Simulation summary

## Co3Pa3Sb4 (I-43d, No. 220), element: Sb
r²SCAN, harmonic results
square root of the one-axis MSD of antimony atoms at 298 K calculated with the r²SCAN functional: 0.068 Å